[r²SCAN+rVV10] YGa [No. 166]: computed energy gap = 0.00 eV
[r2SCAN] Ca3Ga2Sn3O12 [I41/acd]: volume per atom = 12.8 Å³ per atom
[HSE06] PdSeO4 [No. 15]: computed min. direct gap = 3.35 eV
[r²SCAN+rVV10] Ca3MgSe4 [No. 65]: heat of formation = -2.09 eV per atom
[r2SCAN] ZrNiSb [No. 62]: volume per atom = 17.8 Å³ per atom
[HSE06] Ca2Ta2O7 [No. 14]: computed energy gap = 5.96 eV
[r2SCAN] TiNbB2 [Amm2], (001) surface: surface energy γ = 2.72 J/m²
[r2SCAN] A-site-ordered perovskite LaCu3Fe4O12, (110)-oriented surface: surface energy γ = 1.06 J/m²
[r²SCAN+rVV10] Sr6In2O [No. 225] (remark: the magnetic order is undecided): magnetization M = 0.06 μB/atom
[HSE06+D3] InSb15Br48 [No. 8]: magnetization M = 0.00 μB/atom
[r2SCAN] YCuOSe [P4/nmm]: bulk modulus K = 91 GPa
[LDA] ZrGe2O6 [No. 162]: heat of formation = -2.58 eV per atom